Computed values

When an H on metal at an O vacancy holding two H (charge +2) in amorphous Ga-Zn oxide (Ga:Zn = 1:1) is calculated with LAK on r2SCAN geometries (remark: such values missed their lab check, which had only other elements; a learned potential made the glass; some sites include a lasting rearrangement of the glass), the arithmetic mean of the ²H C_Q magnitudes at 8 sites is 0.077 MHz, the ²H nuclear quadrupole coupling constant C_Q (absolute value, minimum over 8 sites) is 0.057 MHz, the unsigned quadrupolar coupling C_Q of the ²H nucleus, greatest value among 8 sites is 0.114 MHz and the 1σ dispersion in the magnitude of C_Q (e²qQ/h) for ²H over 8 sites is 0.017 MHz.